Crystal & Symmetry & System & Functional & Remark & Result \\
\hline
clean W(110) & - & reaction [C4H10O3Si]H* + HfCl4 → [C4H10O3Si]HfCl3* + HCl at a full inhibitor layer of butyltrihydroxysilane (bound by Si(nBu)(OH)3 → SiC4H11O3* + ½ H2; 5.4 per nm²), less one molecule per cell,, 1.48 nm² cell, gas at 10 Pa & transition-state theory on optB88-vdW//r2SCAN+rVV10 & not checked against measurements; from a constrained structure, not a true saddle; the reference layer relaxed to a lower form; with estimated vibrations & Ea(from adsorbed state, 250 °C) in the Arrhenius rate law 0.61 eV; log10 of the rate constant from the adsorbed state in s⁻¹ at 250 °C 5.4; log10 of the reactive uptake coefficient at 250 °C -6.9 \\
surface reaction cyclo[CH2CH2CH2CHCH](ads) → cyclo[CH2CH2CHCHCH](ads) + H(ads) on Cu(111) & - & - & optB88-vdW//rev-vdW-DF2 & the same calculation in rev-vdW-DF2 missed its lab check & activation energy (Ea) relative to the adsorbed reactant state 1.29 eV; ETS − E(gas-phase reactant) 0.63 eV \\
amorphous HfO2 on an amorphous SiO2 substrate (structural model 2) & - & model's 10 O atoms bonded to two Hf and one Si in the amorphous SiO2 in a stack & PBEsol on HSE06 geometries & atoms' shifts narrowly missed their lab check; one small model of the interface; includes this model's interface dipole & ⟨ΔEB⟩ of O 1s (initial state, zero at the mean line inside the amorphous HfO2) 0.19 eV; minimum initial-state O 1s core-level shift relative to the mean line inside the amorphous HfO2 -0.32 eV; highest initial-state O 1s binding energy shift with respect to the average inside the a-HfO2 0.65 eV \\
12.5% Ce-substituted polar orthorhombic ZrO2 (Pca21) with layer-by-layer dopant filling of adjacent cation planes normal to b & - & stress-free, Zr28Ce4O64 cell, uniform polarization reversal through the tetragonal structure & HSE06 on r2SCAN+rVV10 geometries & not checked against measurements & energy barrier to polarisation reversal, ΔEb 21.4 meV per formula unit \\
Al3Lu & Pm-3m & randomly placed Al vacancies, 5.8 per 100 lattice sites, or 8% of the Al sites & LDA on PBEsol geometries & - & electronic density of states at the Fermi energy, N(EF) 0.35 states/(eV atom) \\
rocksalt MgO with 4 Mg replaced by Be in a supercell of 16 formula units & - & one quasi-random cell, (001) film clamped to the lattice of NbN, space group P1 & r2SCAN+rVV10 & not checked against measurements; the rock-salt cell is far from its ideal form & effective coordination number of Mg 5.1; maximum displacement of magnesium atoms from their ideal sites 0.38 Å; maximum displacement of oxygen atoms from their ideal sites 0.63 Å \\
hydroxylated monoclinic ZrO2(-111), with 4.5 bridging OH per nm² & - & N atom (bonded to 2 C and Si, and to Zr of the surface; one of 2 alike) of intact adsorbed SiMe2(NMe2)2, coverage 0.75 per nm² & PBEsol ΔSCF on r2SCAN+rVV10 geometries & its lab check passed, but had no case like this; a bond of the surface opens & binding energy Eb of the nitrogen 1s level with respect to the vacuum level of the surface without adsorbates (calibrated to one measured line) 404.00 eV \\
yttrium monosilicide (YSi) & Cmcm & random distribution of silicon vacancies, 6.2 per 100 lattice sites, or 12% of the Si sites & GGA-PBEsol & - & RMS atomic displacement from lattice sites 0.06 Å; largest principal strain against the perfect crystal at equal volume (in any cell, uncertain by up to 2 points) 1.9 % \\
hydroxylated wurtzite ZnO(0001), with 5.6 bridging OH per nm² & - & band of the rock of CH3 bonded to Si (the highest in wavenumber of 3 such; 3 modes per cell) at the reacting site after the step O-H* + SiMe3(NMe2) → O-SiMe3* + HNMe2, 1.1 nm² cell & r2SCAN+rVV10 & such values missed their lab check in r2SCAN+rVV10; the slab has an unscreened polarization field; the product may have lower forms & harmonic wavenumber of the lowest mode in the band 819 cm^-1; harmonic frequency ω of the band's highest-frequency mode 840 cm^-1 \\
amorphous Ga-Zn oxide (Ga:Zn = 1:2) & - & O atom (neighbours Ga at 1.83 Å (which has 4 O), Ga at 1.83 Å (4 O), Ga at 2.08 Å (5 O)), defect-free, quenched sample 1 & r²SCAN & not checked against measurements; a learned potential made the glass & initial-state O 1s core-level binding energy shift relative to the O average in the defect-free film 0.09 eV \\
individual F adatom on monolayer graphene & - & - & rev-vdW-DF2 & the same calculation in r2SCAN+rVV10 missed its lab check on barriers & Ed (hopping, easiest direction) 0.238 eV \\
TiN(100) (bare) versus OH-terminated a-HfO2 at 6.7 per nm² & - & initial uptake of tetrakis(dimethylamido)hafnium after the inhibitor pyridine (100 Pa; a layer with a one-molecule gap in each cell wherever it stays), precursor at 10 Pa & transition-state theory on r2SCAN+rVV10 (no better than guessing on published processes) & this method missed its lab check on sticking probabilities; first steps on ideal surfaces, not a film's selectivity; one patch of a glass that a learned potential made; this approach missed its lab check on selectivity; uptake on TiN(100) is rough & log10(rate on TiN(100) / rate on HfO2) at 150 °C -30.5; log10(rate on TiN(100) / rate on HfO2) at 250 °C -26.9; log10(rate on TiN(100) / rate on HfO2) at 350 °C -24.4 \\